crystal & case & functional & central Sn atomic charge (IAO) [e] & IAO charge on the leaving O [e] \\
\hline
TS3 of aqueous Sn-O bond cleavage in SnF$_3$-OSn(OH)$_3$ (a SnO$_2$ cluster model) by H$_2$O$_2$ with its O-O bond intact & 3 further explicit waters, etchant at 1 mol/L, a path on which the metal first binds the new group; at this point: Sn-O breaks & ωB97M-V/SMD//B3LYP-D4 & 2.09 & -0.88 \\